First-principles data

ZnO:I (P63mc, [I] = 2.6×10²¹ cm⁻³, 6.25% of O sites), periodic array of neutral dopants, at the undoped r2SCAN lattice, no spin-orbit coupling; r2SCAN (remark: the same calculation in HSE06 missed its lab check); Moss–Burstein shift from rigid-band filling of the pure host to the same electron concentration: 1.998 eV; Drude effective mass of the dopant-free host with as many conduction electrons, modelled with rigid bands: 0.584 m0; rigid-band unscreened plasma energy of the pristine host at equal electron density: 2.50 eV
α-cristobalite SiO<sub>2</sub>(101) with 4.9 single Si-OH groups per nm², etch step (*NH)2(*O)SiF + H2O(g) → (*NH)(*O)SiF(OH) + *NH2 (H2O breaking the Si-N back bond; NH in place of two of the site's O neighbours), 1.63 nm² cell; r2SCAN+rVV10 (remark: this method missed its lab check on barriers); energy barrier from the adsorbed state: 1.40 eV; transition-state energy relative to the separated reactants: 0.73 eV; reverse activation barrier relative to an intermediate: 0.93 eV
low-density a-InGaZnO<sub>4</sub> (ρ = 5.53 g/cm³), Zn atom (bonded to 4 O; to 5 O without the defect; 3.58 Å from the defect) at interstitial H (charge -1; as a hydroxyl; nearest metals Ga at 2.3 Å, Zn at 2.4 Å, Zn at 2.7 Å, Ga at 2.8 Å and In at 2.9 Å); r2SCAN (remark: such values missed their lab check; a learned potential made the glass; metals trap two of the electrons, and in HSE06 such forms are almost never as stable as charge +1); ⁶⁷Zn C_Q: -18.7 MHz; asymmetry parameter of the nuclear quadrupole interaction: 0.18
β-Si<sub>3</sub>N<sub>4</sub>(10-10) functionalized with NH<sub>2</sub> at 4.5/nm² and NH at 4.5/nm², band of the wag of NH2 bonded to Si (mixed with the motion of the slab's own bonds; Si-N stretch of NH2 bonded to Si; 6 modes per cell), 1.3 nm² cell; r2SCAN+rVV10 (remark: not checked against measurements; less sure, as it couples to atoms that were held); per-cell infrared absorption intensity for light polarized normal to the surface: 180 km/mol